According to r2SCAN+D3, amorphous Sb25Te75 (remark: a learned potential made the glass) has an energy of formation per atom of 0.0294 eV per atom.
According to r2SCAN+D3, Ge₂₂Se₄₂.₉S₃₅.₁ glass (at.%) (remark: a learned potential made the glass) has an energy of formation per atom of -0.135 eV per atom.
According to r2SCAN+D3, Ga₁₀Si₈Te₈₂ glass (at.%) (remark: a learned potential made the glass) has an energy of formation per atom of -0.0123 eV per atom.
According to r2SCAN+D3, As₄₈Te₅₂ glass (at.%) (remark: a learned potential made the glass) has an energy of formation per atom of 0.117 eV per atom.
According to r2SCAN+D3, Sb₂₃Te₄₀Se₃₇ glass (at.%) (remark: a learned potential made the glass) has an energy of formation per atom of -0.0406 eV per atom.
At the r2SCAN+D3 level, Ga₁₁Ge₈S₈₁ glass (at.%) (remark: a learned potential made the glass) shows an energy of formation per atom of -0.180 eV per atom.
At the DFT (r2SCAN) level, Si₀.₄₉Ta₀.₄₅Y₀.₀₆O₂.₀₀₃N₀.₁₂₈ glass (remark: a learned potential made the glass) shows an energy of formation per atom of -2.837 eV per atom.
At the r2SCAN+D3 level, Ga₇Si₁₀Se₈₃ glass (at.%) (remark: a learned potential made the glass) shows an energy of formation per atom of -0.162 eV per atom.
At the DFT (r2SCAN) level, (SiO₂)₀.₇₇₃(Y₂O₃)₀.₁₅₃(Ta₂O₅)₀.₀₇₄ glass (remark: a learned potential made the glass) shows an energy of formation per atom of -3.124 eV per atom.
According to r2SCAN+D3, As₄₇Sb₁₁.₅Se₄₁.₅ glass (at.%) (remark: a learned potential made the glass) has an energy of formation per atom of -0.0126 eV per atom.
According to DFT (r2SCAN), (SiO₂)₀.₅₂(SrO)₀.₃₅(Al₂O₃)₀.₁₃ glass (remark: a learned potential made the glass) has an energy of formation per atom of -3.124 eV per atom.
According to DFT (r2SCAN), amorphous Al52Si48 oxide (remark: a learned potential made the glass) has an energy of formation per atom of -2.995 eV per atom.
At the DFT (r2SCAN) level, Si₀.₅₈Al₀.₂₈Y₀.₁₄O₁.₂₅₈N₀.₃₅₅ glass (remark: a learned potential made the glass) shows an energy of formation per atom of -2.621 eV per atom.
According to r2SCAN+D3, amorphous Ge10Sb10Si7Se73 (remark: a learned potential made the glass) has an energy of formation per atom of -0.168 eV per atom.
At the r2SCAN+D3 level, Ge₂₅Sb₂₄Te₁₃.₃Se₃₇.₇ glass (at.%) (remark: a learned potential made the glass) shows an energy of formation per atom of -0.0871 eV per atom.
At the r2SCAN+D3 level, Ge₇Si₁₂As₁₈S₆₃ glass (at.%) (remark: a learned potential made the glass) shows an energy of formation per atom of -0.325 eV per atom.